{"compound": "cubic boron monophosphide", "system": "under an applied pressure of 10 GPa", "method": "GW (G₀W₀@PBE)", "calculated energy gap [eV]": 1.83, "measured": "BP (adamantine, F-43m) at ambient pressure: band gap = 2.0 eV (300 K)"}